{"formula": "BaRhO6Br", "sg": "P312", "xc": "AM05", "remark": "doubtful: it includes the strain energy of another functional's geometry", "energy of formation [eV/atom]": -0.81}
{"formula": "NbRu5C4", "sg": "P4/mmm", "xc": "r2SCAN+SOC", "remark": "doubtful: it includes the strain energy of another functional's geometry", "energy of formation [eV/atom]": 0.75}